First-principles data

low-density a-InGaZnO₄ model with ρ = 5.53 g·cm⁻³, O atom (neighbours Ga at 1.88 Å (which has 4 O), Zn at 1.96 Å (4 O), In at 2.40 Å (6 O), In at 2.41 Å (6 O)), defect-free quenched configuration #3, spectral broadening 1 eV, measured ZnO peak used as the energy calibration standard by r2SCAN with a full core hole (remark: not checked against measurements; a learned potential made the glass) => O K-edge XAS peak cross-section (1st of 2 peaks) 1.04 Mb, O K-edge XANES peak height (absolute cross section, 2nd of 2 peaks) 0.82 Mb